Computed values

According to harmonic transition-state theory on optB88-vdW//rev-vdW-DF2, the reaction NiO(tmeda)* → Ni(tmeda)* + O* on Ni(111) (tmeda: tetramethylethylenediamine) (remark: the same calculation in rev-vdW-DF2 missed its lab check on barriers; the saddle has no imaginary mode on a rigid slab) has a log10 of the forward rate constant in s⁻¹ at 200 °C of 12.4, a log10 of the forward rate constant in s⁻¹ at 300 °C of 12.4, a log10 of the forward rate constant in s⁻¹ at 400 °C of 12.5 and a log10 of the reverse rate coefficient in s⁻¹ per surface site at 300 °C, for unit coverages of the reacting species of 12.0. At the HSE level, an O vacancy with one H 2.3 Å away (charge 0; as H on metal; the missing O was bonded to 1 In and 2 Ga; the metals nearest to the vacant site are Ga at 1.7 Å, Ga at 2.0 Å, In at 2.2 Å, Zn at 3.1 Å and Ga at 3.2 Å) in amorphous 1:4:1 indium-gallium-zinc oxide (remark: not checked against measurements; a learned potential made the glass) shows an energy relative to the average of the states with one more and one fewer electron (positive means this form is never stable) of 1.26 eV. At the rev-vdW-DF2 level, a bilayer van der Waals heterostructure of MgCl$_2$ on PtS$_2$ in the antiparallel AbC AcB configuration (stacking order: bottom → top, anions: uppercase, in-plane lattices: strained to match) (remark: not checked against measurements) shows an E$_{VBM}$ − E$_{vac}$ (top side) of -6.333 eV and a conduction band edge E$_c$ relative to the vacuum level on the upper side of -4.617 eV. At the r²SCAN+rVV10 level, the reaction Sr-O + NH3 → Sr-NH2 + H-O of one molecule with one Sr-O bond in non-crystalline SrTiO$_3$ (at one 2.41 Å bond picked for a low transition state, with the attacked Sr bonded to 7 O, and the leaving O to 2 Ti and 1 Sr at angles of 106° and 159° to the bond, with the molecule beside it, before it reacts) (remark: a learned potential made the glass; other bonds change too) shows a net charge on the attacked Sr by Bader partitioning of 1.63 e, a partial charge (Bader) on the leaving O of -1.27 e, a Bader charge of the nitrogen from the molecule of -1.35 e and a Bader charge of the transferred hydrogen of 0.49 e. According to harmonic transition-state theory on r²SCAN+rVV10//rev-vdW-DF2, the reaction Al(iPr-amd)(CH3)* → Al(iPr-amd)* + CH3* on Co(0001) (iPr-amd: N,N'-diisopropylacetamidinate) (remark: the same calculation in rev-vdW-DF2 missed its lab check on barriers; its magnetic state may differ from rev-vdW-DF2's) has a log10 of the forward rate constant in s⁻¹ at 200 °C of -3.5, a log10 of the forward rate constant in s⁻¹ at 300 °C of -0.8, a log10 of the forward rate constant in s⁻¹ at 400 °C of 1.2 and a log10 of the reverse rate coefficient in s⁻¹ per surface site at 300 °C, for unit coverages of the reacting species of -4.6. According to rev-vdW-DF2, an ordered monolayer of the carboxylic acid C9H18O2 (R-COOH → RCOO* + ½ H2, R = octyl) on unmodified rhenium (0001) (remark: not checked against measurements; a small difference, which magnifies errors) has a reaction energy per additional molecule as coverage goes from 3.81 to 4.36 nm⁻² (negative if favourable) of -2.2 eV and a reaction energy per additional molecule as coverage goes from 4.36 to 5.08 nm⁻² (negative if favourable) of -1.9 eV. At the HSE06 on r²SCAN geometries level, a Ga atom (bonded to 4 O; 3.51 Å from the defect) at an O vacancy (charge +2; the missing O was bonded to 2 Ga and 1 Zn; nearest metals Ga at 2.0 Å, Ga at 2.4 Å, Zn at 2.7 Å, Ga at 3.5 Å and Ga at 3.7 Å) in amorphous Ga-Zn mixed oxide with a molar Ga-to-Zn ratio of 1:1 (remark: such values missed their lab check; a learned potential made the glass; the sign means little, as η is near 1) shows a quadrupole interaction constant C_Q of the ⁷¹Ga nucleus of -10.4 MHz. At the HSE06 at r²SCAN's lattice level, a silicon self-interstitial in zinc-blende silicon carbide (3C polytype, charge +3, Td symmetry, atom: the defect's Si, with 4 C and 6 Si as neighbours) shows an ω$_E$ (stiffest axis, all other atoms clamped) of 556 1/cm. At the optB88-vdW//rev-vdW-DF2 level, CH$_3$O* + SiCl* formation from SiClOCH$_3$* on the (210) plane of HfSi with a terminating Si layer (unit cell edges b < c < a) (remark: not checked against measurements) shows a reaction energy at infinite separation of the adsorbed species of -0.05 eV. According to r²SCAN, an O atom (bonded to 2 Ga and 2 Zn; to 1 Ga and 2 Zn without the defect; 2.54 Å from the defect) at interstitial H (charge -1; as H on metal; nearest metals Ga at 1.6 Å, Zn at 2.5 Å, Zn at 3.0 Å, Zn at 3.1 Å and Zn at 3.2 Å) in amorphous Ga-Zn mixed oxide with a molar Ga-to-Zn ratio of 2:1 (remark: not checked against measurements; a learned potential made the glass; usually not the lowest form at this charge; without the cell's charged background, about 0.2 eV higher per unit of positive charge; with the core hole its sign may differ) has an initial-state chemical shift of the O 1s binding energy from its mean in the defect-free film of -0.31 eV and an initial-state O 1s core-level shift (CLS) from the same atom's binding energy in the pristine structure of 0.22 eV. According to HSE06 on r²SCAN geometries, an O atom (neighbours Ga at 1.86 Å (which has 3 O), Ga at 1.87 Å (4 O), Ga at 2.18 Å (4 O); 2.77 Å from the defect) at an O vacancy with one H 2.4 Å away (charge -1; as H on metal; the missing O was bonded to 2 Ga and 1 Zn; the metals nearest to the vacant site are Ga at 1.5 Å, Zn at 1.7 Å, Ga at 2.1 Å, Ga at 2.6 Å and Ga at 2.9 Å) in amorphous Ga-Zn mixed oxide with a molar Ga-to-Zn ratio of 5:1 (remark: such values missed their lab check; a learned potential made the glass; metals trap two of the electrons) has a ¹⁷O quadrupole coupling C_Q (eQV_zz/h) of 5.69 MHz and a η$_Q$ of 0.83. According to HSE, the carbon–carbon complex (C$_\text{Al}$–C$_\text{Al}$) in sapphire (alumina) (q = +3, S = 1/2, approximately C1 symmetry) has a total spin-up minus spin-down population of the Al atoms of -0.02 electrons, a total spin-up minus spin-down population of the C atoms of 0.00 electrons and a total spin-up minus spin-down population of the O atoms of 1.02 electrons. At the HSE06 on r²SCAN geometries level, a Zn atom (bonded to 5 O; 2.66 Å from the defect) at an O vacancy (charge 0; the missing O was bonded to 2 In and 2 Zn; nearest metals In at 1.4 Å, Zn at 1.7 Å, In at 2.6 Å, Zn at 2.7 Å and Zn at 3.0 Å) in amorphous In-Zn mixed oxide with a molar In-to-Zn ratio of 1:1 (remark: such values missed their lab check; a learned potential made the glass; it may ionize in a larger cell; the sign means little, as η is near 1) shows a ⁶⁷Zn quadrupole coupling constant (C_Q) of -15.4 MHz. According to GGA-PBEsol, single-layer CuBiP$_2$Se$_6$ with the CuInP$_2$S$_6$ structure (in a form with the mobile ion in the middle plane, moved towards the other metal, on the polar form's lattice) (remark: not checked against measurements) has a ΔE relative to the polar state of -2.09 meV per 10-atom cell. According to r²SCAN ΔSCF on HSE06 geometries, a C atom (bonded to 1 C at 1.51 Å and 3 Si at 1.96 to 1.99 Å; 1.6 Å from the defect's centre; 5.5 Å into the 4H-SiC from the interface) at a Si vacancy (charge +2; 6.8 Å into the 4H-SiC from the interface) in a stack of SiO$_2$ on (11-20) 4H-SiC (remark: atoms' shifts narrowly missed their lab check; one small model of the interface; atoms move off their sites) has a defect-induced shift in the C 1s binding energy of the same atom of 1.80 eV. At the r²SCAN+rVV10 level, ZB AlN containing 4.17% beryllium and 4.17% germanium (cation basis) (relaxed lattice parameters and positions (zero stress), one Al$_{44}$Be$_2$Ge$_2$N$_{48}$ SQS, no configurational averaging) (remark: not checked against measurements) shows a cell length a of 4.354 Å. At the PBE0-D3(BJ)//ωB97X-D3(BJ) level, the gas-phase ligand exchange RhHF5 + BH3 → RhH2F4 + BH2F (remark: not checked against measurements; a species has a lower, rearranged form; a species is a high-lying quartet, not what would really form) shows an enthalpy of reaction at 298 K of -213.3 kJ mol⁻¹. According to PBEsol ΔSCF on r²SCAN geometries, a substitutional platinum impurity at the silicon site in zinc-blende SiGe (an ordered alloy, charge -2, atom: Si with 4 Ge at 2.34 to 2.40 Å, 4.0 Å from the defect) (remark: such values missed their lab check; metastable, as the same atoms form a lower defect; the ground state's spin is unsure; one k-point can split like atoms by about 0.3 eV; the frozen core may make Si's shifts 10 to 20% too large) has a change in silicon 2p binding energy from its perfect-crystal value of -0.64 eV. At the r²SCAN ΔSCF level, an O atom (bonded to 1 Ti at 1.87 Å and 2 Zr at 2.12 to 2.22 Å; 2.8 Å from the defect's centre; 1.9 Å into the amorphous ZrO2 from the electrode's outer plane) at F on O's site (1.9 Å into the amorphous ZrO2 from the electrode's outer plane) in a stack of amorphous ZrO2 between TiN(001) electrodes with 5.2 more O per nm² (remark: atoms' shifts narrowly missed their lab check; one small model of the interface; the shift's zero is unsure by a few tenths of an eV) shows an O 1s core-level shift (CLS) referenced to the average binding energy 3 to 5.5 Å from the metal in amorphous ZrO$_2$ with the defect absent of 0.04 eV. According to r²SCAN, the oxygen–vacancy complex (O$_\text{As}$–V$_\text{Al}$) in aluminum arsenide (charge -2, C3v symmetry, local vibrational mode: the 3rd highest of 4, in a phonon gap) (remark: its lab check passed, but had no case like this) has a harmonic ¹⁶O → ¹⁸O isotope shift for the defect O atom of -8.2 1/cm. At the TASK level, V_Ga near the interface of SiO$_2$ on polar GaN surfaces (0.6 Å into the GaN from interface 1 (Ga-face (0001) GaN against SiO$_2$), site bonded to 3 N + 1 O) (remark: one site in one model; a metastable level in HSE06; includes a wider rearrangement of the stack; the carrier is trapped on other atoms nearby; not converged with the cell's size; the same calculation in HSE06 missed its lab check) shows an ε(+3/+2) − E$_{VBM}$, GaN of 0.84 eV. At the PBEsol on r²SCAN geometries level, vacancy-mediated migration of tungsten in hafnium diboride in P6/mmm (Hf-site substitutional–vacancy pair, vacancy also on the Hf site) (remark: not checked against measurements; a lower path may be missing; activation energies built on it missed their lab check) shows a migration barrier within the (001) plane of 7.31 eV and an E$_{saddle}$,max (solute hops) − E$_{min}$ (solute–vacancy pair) of 7.31 eV. According to r²SCAN+rVV10, a gain peak (mostly the C-H stretch of CH3 bonded to N; the 3rd highest in wavenumber of 3 such) in the infrared difference spectrum (after less before, reacting groups only, field normal to the surface, 20 cm-1 line width) of the step Hf(NMe2)4 → Hf(NMe2)3* + NMe2* on Ru(0001), with a quarter layer of O in hcp hollows (2×2) (A$_{cell}$ = 1.0 nm²) (remark: not checked against measurements; the product may have lower forms) has an IR intensity gain per cell, expressed as a single line of equal peak height of 2.5 km/mol. At the PBEsol ΔSCF on r²SCAN+rVV10 geometries level, a C atom (in C4FeO4; bonded to O and Fe, and to Cu of the surface; one of 2 alike) of reacted Fe(CO)5 (split into C4FeO4 (on Cu) and CO (on Cu)) on Cu(111) (clean surface) (θ = 1.14 nm⁻²) (remark: not checked against measurements; other products may be lower) shows a core-level C 1s binding-energy shift (relative to C bonded to O and Fe in gaseous Fe(CO)5, a mean over 5 such atoms, after adding the adsorbate-free surface's work function) of -3.13 eV.